Simulation summary

crystal; space group; system; theory; result
α-Al2O3; R-3c; C on O's site next to interstitial Cu, charge +1, spin 1, about C1 symmetry, nucleus: Al with 5 O at 1.83 to 2.03 Å and 1 C at 2.11 Å, 2.11 Å from the atom with the most spin; DFT-HSE06; "e²qQ/h of ²⁷Al -4.29 MHz; η_EFG 0.07; site spin magnetisation (Voronoi-cell integration) 0.060 electrons; s-orbital spin population in the atom's PAW sphere 0.010 electrons; p-orbital spin population in the atom's PAW sphere 0.020 electrons; d-orbital spin population in the atom's PAW sphere 0.012 electrons"
wurtzite AlN; P63mc; Y on Al's site next to Zn on Al's site, charge 0, spin 1/2, about Cs symmetry, nucleus: Al with 4 N at 1.85 to 1.89 Å, 1.87 Å from the atom with the most spin, mean of 2 alike; DD-PBE0 on HSE06 geometries; "e²qQ/h of ²⁷Al -4.78 MHz; site spin magnetisation (Voronoi-cell integration) -0.003 electrons"